Zr2RhCu [Amm2] / DFT (r2SCAN) / energy of formation -0.51 eV per atom
K₇ZrP₄ [Pmn2₁, #31] / hybrid DFT (HSE06) / theoretical least direct gap 0.32 eV
MnPt3Zn2 [P4/mmm] / DFT (r2SCAN) / energy of formation -0.68 eV per atom
Li2O [P42/mnm] / DFT (r2SCAN) / energy above hull 73 meV/atom / cohesive energy 3.91 eV/atom / density 1.77 g/cm³ [experiment: Li2O (CaF2 type, Fm-3m): density 2.013 g/cm³; Li2O (Fm-3m): cohesive energy 279.7 kcal/mol (experimental atomization energy per formula unit)]